## reaction Cu(P(CH3)3)(Cp)* → Cu(cyclo[CCHCHCHCH])(P(CH3)3)* + H* on Al-terminated θ-CuAl2(001) precovered with 6.0 C2H5 per nm², 1.83 nm² surface supercell
optB88-vdW//rev-vdW-DF2 results
remark: the same calculation in rev-vdW-DF2 missed its lab check on clean surfaces' barriers; the barrier may be too high, as the path starts above the reactants' lowest state; the surface itself rearranges; the layer rearranges into a higher form than its reference, and a lower one may exist; the search may have missed a lower arrangement of the layer; it binds differently on the clean surface
ΔΔE_TS (covered − clean, each vs. gas phase): 3.13 eV

## dimolybdenum nitride (I4_1/amd), freestanding 0.85-nm-thick (100)-oriented thin film, at 300 K, for charge transport in the [001] direction in a slab of 4 atomic planes
RPBE on rescaled r²SCAN geometries results
remark: not checked against measurements
ballistic-limit G/W: 4.59 G₀/nm
Sharvin conductance per unit area: 0.415 ×10¹⁵ S/m²
conductance per unit cross section relative to bulk in the ballistic limit: 0.481
relative conductivity σ/σ_bulk (constant-τ approximation, same τ for both): 0.276

## Ge-Si bond oxidation by H2O2 + HCl in water (SiGe, cluster model GeH(OH)2-SiH3), stepwise oxidation mechanism, with 3 additional explicit waters, etchant as a preformed complex at 1 M
r²SCAN-D4/SMD//B3LYP-D4 results
remark: this method missed its lab check
relative Gibbs energy of the post-reaction complex (25 °C, separated reactants as zero): -451.3 kJ/mol

## hydroxylated (101) face of α-cristobalite (SiO2) bearing 4.9 Q³ silanols per nm², etch step (*CH2)(*O)2SiF + H(g) → (*CH2)(*O)SiF• + *OH (H• breaking the Si-O back bond, from the O side; CH2 in place of one of the site's O neighbours), 1.63 nm² supercell
r²SCAN+rVV10 results
post-reaction outward dipole of the simulation cell minus that of the pre-reaction surface (any gas-phase product excluded): -0.10 e Å

## platinum dialuminide (Fm-3m), Hf substitutional on Pt, chemical potentials bounded by the elemental phases or spontaneous vacancy formation, competing compounds not considered
RPBE on r²SCAN geometries results
remark: not checked against measurements
solution energy of Hf under Pt-rich conditions, relative to bulk Hf: 4.50 eV
solution energy of Hf under Al-rich conditions, relative to bulk Hf: 1.87 eV

## In-Ga-O in the amorphous phase (In:Ga at. ratio 1:2), Ga atom (neighbours O at 1.86, 1.93, 2.05 and 2.11 Å; H at 1.56 Å; nearest metal Ga at 3.02 Å; 1.56 Å from the defect) at an O vacancy holding one H (charge -1; as H on metal; the missing O was bonded to 1 In and 2 Ga; nearest metals Ga at 1.6 Å, In at 1.7 Å, Ga at 2.1 Å, Ga at 3.2 Å and Ga at 3.8 Å)
HSE06 ΔSCF on r²SCAN geometries results
remark: not checked against measurements; a learned potential made the glass; metals trap two of the electrons, and in HSE06 such forms are almost never as stable as charge +1; without the cell's charged background, about 0.2 eV higher per unit of positive charge
Ga 2p binding energy relative to the average for gallium in the defect-free film: -0.52 eV

## In-Ga-O in the amorphous phase (In:Ga at. ratio 1:5), Ga atom (bonded to 4 O; 3.02 Å from the defect) at an O vacancy holding one H (charge -1; as H on metal; the missing O was bonded to 3 Ga; nearest metals Ga at 1.7 Å, Ga at 1.8 Å, Ga at 2.2 Å, In at 3.2 Å and Ga at 3.4 Å)
LAK on r²SCAN geometries results
remark: such values missed their lab check; a learned potential made the glass; metals trap two of the electrons, and in HSE06 such forms are almost never as stable as charge +1
⁷¹Ga quadrupolar coupling constant C_Q: 14.9 MHz

## amorphous In-Ga-Zn oxide (In:Ga:Zn = 1:2:1), O atom (bonded to 3 Ga at 1.84 to 1.91 Å), defect-free, quenched sample 5
LAK on r²SCAN geometries results
remark: such values missed their lab check; a learned potential made the glass
C_Q(¹⁷O): 3.94 MHz

## reconstructed, initially bare β-Si3N4(0001) surface with 6.0 HF/nm² adsorbed, reaction HF(g) → HF(surface, split or whole), surface unit cell of 1.50 nm²
rev-vdW-DF2//r²SCAN+rVV10 results
remark: not checked against measurements; a rebuilt layer, which a real surface needn't reach; its edge-sharing tetrahedra may be unusually reactive
average reaction energy from zero to this coverage: -3.82 eV
mean ΔE_rxn from 4.7 nm⁻² up to this coverage: -4.06 eV

## P42/nmc tetragonal ZrO2 containing 3.12% lanthanum and 3.12% vanadium on the metal sites, zero stress, one Zr30LaVO64 special quasirandom structure (SQS)
PBEsol results
remark: not checked against measurements
average high-frequency dielectric constant ε_∞: 5.61

## Ga-Zn-O in the amorphous phase (Ga:Zn at. ratio 1:5), Ga atom (bonded to 4 O; 2.54 Å from the defect) at interstitial H (charge +1; as a hydroxyl; nearest metals Zn at 2.4 Å, Ga at 2.5 Å, Zn at 2.6 Å, Zn at 2.6 Å and Zn at 2.8 Å)
LAK on r²SCAN geometries results
remark: such values missed their lab check; a learned potential made the glass; includes a lasting rearrangement of the glass
⁷¹Ga quadrupolar coupling constant C_Q: -14.9 MHz

## a-In–Ga–Zn–O with cation ratio In:Ga:Zn = 1:4:1, O atom (bonded to 3 In; 2.72 Å from the defect) at an O vacancy holding one H (charge -1; as H on metal; the missing O was bonded to 3 Ga; nearest metals Ga at 1.7 Å, Ga at 1.7 Å, Ga at 1.7 Å, Ga at 3.5 Å and Ga at 3.7 Å)
r2SCAN results
remark: not checked against measurements; a learned potential made the glass; metals trap two of the electrons, and in HSE06 such forms are almost never as stable as charge +1; without the cell's charged background, about 0.2 eV higher per unit of positive charge; with the core hole its sign may differ
initial-state O 1s core-level binding energy shift relative to the O average in the defect-free film: -0.88 eV
change in the atom's initial-state O 1s binding energy on introducing the defect: -0.10 eV

## the reactant complex of the gas-phase protolysis Nb(CH3)3Cl2 + CH3OH → Nb(CH3O)(CH3)2Cl2 + CH4, singlet
PBE0-D3(BJ)//ωB97X-D3(BJ) results
remark: not checked against measurements
enthalpy relative to the separated reactants at 298 K: -20.2 kJ/mol

## elementary reaction ZrCl4(ads) + AlH3(ads) → AlH3Cl(ads) + ZrCl3(ads) on the Al-terminated (110) surface of ZrAl3 (D0_23)
harmonic transition-state theory on optB88-vdW//rev-vdW-DF2 results
remark: the same calculation in rev-vdW-DF2 missed its lab check on barriers
log10 of the forward reaction rate per site in s⁻¹ at unit coverages and 200 °C: -0.2
log10 of the forward reaction rate per site in s⁻¹ at unit coverages and 300 °C: 2.1
log10 of the forward reaction rate per site in s⁻¹ at unit coverages and 400 °C: 3.8
base-10 logarithm of the per-site reverse rate constant in s⁻¹ at 300 °C and unit coverages: 9.1

## amorphous InGaZnO4 with a surface OH density of 6.9 nm⁻², band of the bend of OH bonded to Ga and In (the higher in wavenumber of 2 such; one mode per cell) at the reacting site after the step O-AlCl2* + H2O → O-AlCl(OH)* + HCl (earlier: AlCl3 monomer binds at O-H and loses Cl as HCl), 1.2 nm² supercell
PBEsol results
remark: such values missed their lab check in r2SCAN+rVV10; one small patch, and a learned potential made the glass; the product may have lower forms
wave number (harmonic): 1112 cm⁻¹

## perovskite BaZrO3 supercell of 8 formula units with 2 Ba replaced by Gd and another 1 Ba removed, zero-stress geometry, most favorable configuration found, SG Pmm2
HSE06 on r²SCAN+rVV10 geometries results
remark: not checked against measurements; 4f levels left out
calculated bandgap energy: 5.1 eV